K2LiCoF6 (No. 71); r2SCAN+U; total magnetic moment per atom: 0.00 μ_B/atom
V4MnRu3 (No. 123); r2SCAN; elastic stiffness constant C11: 318 GPa; elastic stiffness constant C12: 114 GPa; elastic stiffness constant C13: 117 GPa; elastic stiffness constant C33: 335 GPa; elastic stiffness constant C44: 98.3 GPa; elastic stiffness constant C66: 101 GPa
TlBiIn2I6 (R3); r2SCAN+rVV10; occupation n_6s per Tl atom: 1.9; Tl 6s-band center vs. VBM (occupied states): -4.51 eV; occupation n_6p per Tl atom: 1.0; occupation n_6s per Bi atom: 2.0; Bi 6s-band center vs. VBM (occupied states): -10.86 eV; occupation n_6p per Bi atom: 2.3
Sc3Ni6Ga2 (Im-3m); r2SCAN; elastic stiffness constant C11: 192 GPa; elastic stiffness constant C12: 90.1 GPa; elastic stiffness constant C44: 89.5 GPa
BaLa2(Te3O8)(TeO3)2 (No. 15); r2SCAN; elastic stiffness constant C44: 36.9 GPa; elastic stiffness constant C55: 26.2 GPa; elastic stiffness constant C66: 26.1 GPa; elastic stiffness constant C15: -12.5 GPa; elastic stiffness constant C25: 4.5 GPa; elastic stiffness constant C35: -5.8 GPa
ScTiPt2Cu2Al2 (No. 115); r2SCAN; avg. Bader vol. (Sc): 9.9 Å³; avg. Bader vol. (Ti): 9.3 Å³; avg. Bader vol. (Pt): 26.8 Å³; avg. Bader vol. (Cu): 15.1 Å³; avg. Bader vol. (Al): 7.9 Å³
NbNi2Ru (P4/mmm); r2SCAN; shortest Nb–Ru distance: 2.59 Å; nearest-neighbour spacing d(Ni–Ni): 2.59 Å
Y3Au4Al7 (No. 12); r2SCAN; width of the hyperbolic region: 0.00 eV; average interband dielectric loss factor ε″ over the 800–2500 nm band: 43